First-principles data

compound & symmetry & case & theory & remark & solute–vacancy binding energy (positive = attractive) [eV] \\
\hline
Mo3Si & Pm-3n, no. 223 & vacancy-mediated Ti diffusion, on Mo's site, paired with a vacancy of Mo & PBEsol on r²SCAN geometries & not checked against measurements & -0.04 \\
AlRh & Pm-3m, no. 221 & vacancy-mediated Sb diffusion, on Al's site, paired with a vacancy of Al & r2SCAN meta-GGA & not checked against measurements & 0.72 \\
V2N & P-31m & Zn migration by the vacancy mechanism, on V's site, paired with a vacancy of V & RPBE on r²SCAN geometries & not checked against measurements; a structure wasn't relaxed in its final electronic state & 0.17 \\
MoC & P-6m2, no. 187 & vacancy-mediated vanadium diffusion, on Mo's site, paired with a vacancy of Mo & RPBE on r²SCAN geometries & not checked against measurements & 0.11 \\
AuAl2 & Fm-3m & In migration by the vacancy mechanism, on Al's site, paired with a vacancy of Al & RPBE on r²SCAN geometries & not checked against measurements & 0.18 \\
ZrB2 & P6/mmm, no. 191 & vacancy-mediated Ir diffusion, on Zr's site, paired with a vacancy of Zr & optB86b-vdW on r²SCAN geometries & not checked against measurements; may not be converged with the cell's size & 0.74 \\
TaN & P-62m, no. 189 & vacancy-mediated Ru diffusion, on Ta's site, paired with a vacancy of Ta & RPBE on r²SCAN geometries & not checked against measurements; may not be converged with the cell's size & 0.01 \\
NbSi2 & P6222 & Pt migration by the vacancy mechanism, on Si's site, paired with a vacancy of Si & optB86b-vdW on r²SCAN geometries & not checked against measurements & 0.32 \\
ScAl3 & Pm-3m, no. 221 & vacancy-mediated Os diffusion, on Al's site, paired with a vacancy of Al & PBEsol on r²SCAN geometries & not checked against measurements & 0.03 \\
Nb4N3 & I4/mmm & Sc migration by the vacancy mechanism, on Nb's site, paired with a vacancy of Nb & optB86b-vdW on r²SCAN geometries & not checked against measurements & 0.06 \\
AlNi & Pm-3m, no. 221 & vacancy-mediated Re diffusion, on Ni's site, paired with a vacancy of Ni & RPBE on r²SCAN geometries & not checked against measurements & 0.07 \\
TiB2 & P6/mmm, no. 191 & vacancy-mediated Nb diffusion, on Ti's site, paired with a vacancy of Ti & r2SCAN meta-GGA & not checked against measurements; may not be converged with the cell's size & 0.28 \\
TiRu & Pm-3m, no. 221 & vacancy-mediated Ta diffusion, on Ti's site, paired with a vacancy of Ti & RPBE on r²SCAN geometries & not checked against measurements & 0.16 \\
AlOs & Pm-3m, no. 221 & vacancy-mediated In diffusion, on Al's site, paired with a vacancy of Al & RPBE on r²SCAN geometries & not checked against measurements; in the lowest pair an atom of Os has filled the Al vacancy and left its own site empty & 0.62 \\
AlSc & Pm-3m, no. 221 & vacancy-mediated Os diffusion, on Al's site, paired with a vacancy of Al & RPBE on r²SCAN geometries & not checked against measurements & 0.15 \\
VN & P-6m2, no. 187 & vacancy-mediated Ge diffusion, on N's site, paired with a vacancy of N & RPBE on r²SCAN geometries & not checked against measurements; a structure wasn't relaxed in its final electronic state & 0.51 \\
MoN & Pnma, no. 62 & vacancy-mediated Rh diffusion, on Mo's site, paired with a vacancy of Mo, axes b < c < a & r2SCAN meta-GGA & not checked against measurements; the perfect host can distort, which makes this less sure & 0.48 \\
TaB2 & P6/mmm, no. 191 & vacancy-mediated Ga diffusion, on Ta's site, paired with a vacancy of Ta & PBEsol on r²SCAN geometries & not checked against measurements & 0.19 \\
Ta2C & P-3m1 & Mg migration by the vacancy mechanism, on Ta's site, paired with a vacancy of Ta & optB86b-vdW on r²SCAN geometries & not checked against measurements & 0.81 \\
NbN & P-6m2, no. 187 & vacancy-mediated Ge diffusion, on N's site, paired with a vacancy of N & RPBE on r²SCAN geometries & not checked against measurements; a structure wasn't relaxed in its final electronic state & 0.34 \\
TiSi & Pnma, no. 62 & vacancy-mediated Ag diffusion, on Si's site, paired with a vacancy of Si, axes b < c < a & r2SCAN meta-GGA & not checked against measurements & 0.04 \\
HfC & Fm-3m, no. 225 & vacancy-mediated Nb diffusion, on Hf's site, paired with a vacancy of Hf & r2SCAN meta-GGA & not checked against measurements & 0.27 \\
Al2Pt & Fm-3m, no. 225 & vacancy-mediated Mn diffusion, on Al's site, paired with a vacancy of Al & r2SCAN meta-GGA & not checked against measurements & 0.00 \\
ZrC & Fm-3m, no. 225 & vacancy-mediated Ir diffusion, on C's site, paired with a vacancy of C & PBEsol on r²SCAN geometries & not checked against measurements & 0.41 \\